Computed values

ScInAlN3 (I4mm) by PET-OMat-S (machine-learned potential) => lowest optical phonon at the zone centre (negative if imaginary) -167.9 cm⁻¹
WMo3 (Pmma) by EAM (force field) => lowest optical phonon at the zone centre (negative if imaginary) 105.0 cm⁻¹
CuGaCl4 (P2/m) by PBE+D3(BJ) => shear modulus (Hill average) 5.77 GPa, Young's modulus (Hill average) 15.93 GPa
Ti5VO10 (Amm2) by CHGNet 0.3.0 (machine-learned potential) => volume 12 Å³/atom